Computed values

Formula & Symmetry & Case & Method & Result \\
\hline
titanium zinc silicide TiZn$_{2}$Si & #123 & biaxial ε$_{∥}$ = -1%, (001) plane & MACE-MPA-0 (machine-learned potential) & energy relative to the unstrained cell 2.172 meV/atom; mean in-plane stress, positive in tension -2.460 GPa \\
Ca2NI & P63/mmc & +2% biaxial strain in the (10-10) plane & r2SCAN+D3(BJ)-ATM & energy relative to the unstrained cell 6.466 meV/atom; mean in-plane stress, positive in tension 2.230 GPa \\
SiSn & P-6m2 & +2% biaxial strain in the (0001) plane, other dimensions held & GFN1-xTB (tight binding) & energy relative to the unstrained cell 9.432 meV/atom; mean in-plane stress, positive in tension 2.633 GPa \\
Al$_{2}$BAs$_{3}$ & #119 & biaxial ε$_{∥}$ = +0.75%, (001) plane & DFT-PBEsol & energy relative to the unstrained cell 0.957 meV/atom; mean in-plane stress, positive in tension 1.039 GPa \\
indium aluminum nitride In$_{2}$AlN$_{3}$ & #164 & (0001) in-plane biaxial strain of -2.4%, no out-of-plane cell relaxation & SCAN & energy relative to the unstrained cell 25.05 meV/atom; mean in-plane stress, positive in tension -14.49 GPa \\
CsPSSe2 & Immm & -0.8% uniaxial strain along [100] & MS1 & energy relative to the unstrained cell 0.192 meV/atom; uniaxial stress, positive in tension -0.163 GPa \\
ordered Ge$_{0.125}$Si$_{0.875}$ & #121 & biaxial ε$_{∥}$ = +3%, (001) plane & DFT-PBEsol & energy relative to the unstrained cell 17.69 meV/atom; mean in-plane stress, positive in tension 4.444 GPa \\
full-Heusler AlFe$_{2}$Ta & #225 & (110) in-plane biaxial strain of +2.4%, no out-of-plane cell relaxation & EAM (force field) & energy relative to the unstrained cell 14.26 meV/atom; mean in-plane stress, positive in tension 6.497 GPa \\